{"compound": "V_Si near the interface of SiO2 on the 4H polytype of SiC, (11-20) face", "system": "interface 1, 2.3 Å deep in SiC (4H polytype), site with C coordination number 4", "method": "r2SCAN", "remark": "one site in one model; the defect moves or rebonds away from this site; the same calculation in HSE06 missed its lab check", "disproportionation energy U_eff for 2 D^q → D^(q+1) + D^(q−1), q = -2 [eV]": 0.47}
{"compound": "F⁻ attack with NH4⁺ on the Ge-Ge bond of Ge(GeH3)2(OH)-GeH3 in aqueous solution (germanium cluster model)", "system": "with 3 extra waters treated explicitly, 1 mol L⁻¹ preassembled etchant, direct pathway involving no adduct", "method": "ωB97M-V/C-PCM//B3LYP-D4", "remark": "this method missed its lab check; no saddle was found, so a constrained structure stands in for it", "free energy of activation for step 1 (Ge-Ge bond rupture with Ge-F bond formation) relative to the separate reactants at 25 °C [kJ mol⁻¹]": 122.9}
{"compound": "one additional He atom incorporated in an amorphous Ti37Al27C36 matrix", "system": "in one cell, at the highest saddle of the easiest endless path, with nearby atoms Al 2.14, Al 2.15, Al 2.20, C 2.24, C 2.35, Ti 2.51, Ti 2.53, Ti 2.95, Ti 3.17, Ti 3.20 Å away, without zero-point energy", "method": "r2SCAN", "remark": "not checked against measurements; a cell of the glass isn't fully settled; the settled glass's own saddles weren't calculated, which makes the barrier unsure; for H in metallic glasses such barriers are mostly above the measured ones; a learned potential made the glass", "activation energy of permeability per atom relative to He gas [eV]": 2.65}
{"compound": "diamond (space group Fd-3m) doped with 0.781 at.% substitutional tellurium on carbon sites (1.4×10²¹ atoms/cm³)", "system": "neutral dopant in a 3m configuration, repeated periodically, cell clamped at the dopant-free r2SCAN lattice, SO coupling ignored", "method": "LAK on r2SCAN geometries", "remark": "not checked against measurements; another form is close in energy, and other methods may prefer it", "conduction-band velocity normalised to the undoped value, after correction for supercell folding, at the energy to which one electron per dopant would fill the band": 0.91, "spectral weight of the unfolded conduction band at the level corresponding to one electron per dopant [%]": 70, "fraction of conduction-band weight on tellurium at the level one electron per dopant would fill to [%]": 13, "contribution of the replaced host atom to the conduction band before doping, at the Fermi level for one electron per dopant [%]": 0.8}
{"compound": "interstitial O near the interfaces of the HfO2/SiO2 stack on Si(110)", "system": "1.6 Å into the amorphous HfO2 from interface 3, the second interface of SiO2 with HfO2, bonded to 2 Hf + 1 O at charge 0, bonded to 3 Hf at charge -2", "method": "r2SCAN", "remark": "one site in one model; the defect moves or rebonds away from this site; its depth differs with its charge; the same calculation in HSE06 missed its lab check", "disproportionation energy U_eff for 2 D^q → D^(q+1) + D^(q−1), q = -1 [eV]": -0.86}
{"compound": "tantalum", "space_group": "Im-3m", "system": "(In_Ta–V_Ta) defect complex, at the global minimum of its migration energy profile", "method": "PBEsol", "remark": "a rival form or path lies close; this method missed its lab check", "Ω_rel [Å3]": -5.1}
{"compound": "alpha-Al2O3", "space_group": "R-3c", "system": "Ga on Al's site next to a vacancy of O, net spin 0 μB at charge 0 and 1 μB at charge -1", "method": "r2SCAN", "remark": "the carrier changes its orbital on the way; from an extrapolated curve; such barriers missed their lab check, and real ones can be far lower", "ΔEb for electron capture, q = 0 (classical, from potential energy curves along the configuration coordinate) [eV]": 0.08}
{"compound": "ZnEt2 adsorbed on β-Si3N4(0001) with 6.0 Si-H and 6.0 NH per nm²", "system": "intact molecule, surface coverage 0.67 nm^-2", "method": "HSE06-D3//r2SCAN+rVV10", "remark": "not checked against measurements", "binding energy to the surface (negative if bound) [eV]": -0.73}
{"compound": "cubic lanthana", "system": "N_O defect, chemical potentials referenced to the elemental phases", "method": "r2SCAN with HSE06 band edges", "remark": "not checked against measurements", "formation energy ΔEf with the Fermi level at the center of the bandgap [eV]": 5.29, "lowest-formation-energy charge state at midgap [e]": -1}
{"compound": "interstitial hydrogen close to the interface of a-HfO2 on 1L WS2", "system": "distance to interface 1 = 6.0 Å, in a-HfO2, CN(O) = 1 at q = +1, CN(Hf) = 2 at q = -1", "method": "TASK", "remark": "one site in one model; shallow levels aren't counted; its depth differs with its charge", "thermodynamically stable charge state over the entire 1L-WS2 band gap [e]": 1}
{"compound": "the gas-phase protolysis TiCl3I + HI → TiCl2I2 + HCl", "method": "transition-state theory with Eckart tunneling on CCSD(T)//ωB97X-D3(BJ)", "remark": "the same calculation in ωB97M-V missed its lab check on rates; its basis overbinds saddles with such heavy atoms, so the barrier is probably too low", "log10 k at 100 °C (high-pressure limit, k in cm³ molecule⁻¹ s⁻¹)": -22.6, "log10 k at 200 °C (high-pressure limit, k in cm³ molecule⁻¹ s⁻¹)": -20.6, "log10 k at 300 °C (high-pressure limit, k in cm³ molecule⁻¹ s⁻¹)": -19.3, "log10 k at 400 °C (high-pressure limit, k in cm³ molecule⁻¹ s⁻¹)": -18.3}
{"compound": "monoclinic zirconium dioxide", "system": "Ti_Zr defect, total spin moment of 1 μB in the +1 charge state and 0 μB in the 0 charge state", "method": "HISS", "remark": "the same atoms are lower as another defect; such values missed their lab check", "effective phonon energy at charge +1, +1/0 configuration coordinate [meV]": 37, "lattice relaxation energy in charge state 0, starting from the relaxed structure of charge state +1 [eV]": 1.51, "electron–phonon coupling strength (Huang–Rhys factor) in charge state 0, from the geometry of charge state +1": 36, "effective phonon energy at charge 0, +1/0 configuration coordinate [meV]": 38, "PL band width W(0 K) for electron capture by the +1 state [eV]": 0.60}
{"compound": "reaction Ru(C2H4)Cp(CO)2* → RuCp(CO)2* + C2H4* on Ru(0001)", "method": "harmonic transition-state theory on r2SCAN+rVV10//rev-vdW-DF2", "remark": "the same calculation in rev-vdW-DF2 missed its lab check on barriers; a ligand is bound by another atom than usual; an adsorbate's ring lies on the surface, and has nearly left its metal; the path may rise further; only an estimate, as no saddle converged", "log10(kf/s⁻¹) at 200 °C": 7.1, "log10(kf/s⁻¹) at 300 °C": 8.0, "log10(kf/s⁻¹) at 400 °C": 8.7}
{"compound": "pentatitanium trisilicide", "space_group": "P6_3/mcm", "system": "Be diffusing by the vacancy mechanism, substitutional on the Ti site, paired with a Ti vacancy, chemical potentials limited by the elemental phases or spontaneous vacancy formation, competing compounds neglected", "method": "r2SCAN", "remark": "this method missed its lab check; an upper bound; diffusion in real samples may be far faster", "Ti-rich activation energy for diffusion via equilibrium vacancies [eV]": 5.30, "Si-rich activation energy for diffusion via equilibrium vacancies [eV]": 3.99}
{"compound": "ferroelectric Pca2_1 Hf0.5Zr0.5O2(001) film sandwiched between O-terminated IrO2(100) electrodes under short-circuit conditions", "system": "8 cation planes thick, ordered alloy, rutile IrO2 strained to fit the film, abrupt single-domain model, polarization counted from cubic fluorite, with 1 O added for each outermost cation at its top interface, at the top electrode", "method": "TASK on r2SCAN+rVV10 geometries", "remark": "the same calculation in r2SCAN+rVV10 missed its lab check; carriers spilled into the film in r2SCAN+rVV10, so barriers and fields reflect a pinned band edge, not the interface; includes any change in the interface's bonding", "ΔΦB for electrons (P away from electrode − P toward electrode) [eV]": -1.35}
{"compound": "amorphous In-Ga mixed oxide with a molar In-to-Ga ratio of 1:5", "system": "Ga atom (bonded to 5 O; 2.76 Å from the defect) at an O vacancy (charge 0; the missing O was bonded to 3 Ga; nearest metals Ga at 1.4 Å, Ga at 1.6 Å, Ga at 2.8 Å, Ga at 3.2 Å and Ga at 3.4 Å)", "method": "LAK on r2SCAN geometries", "remark": "such values missed their lab check; a learned potential made the glass", "C_Q (e²qQ/h) of ⁷¹Ga [MHz]": 20.4}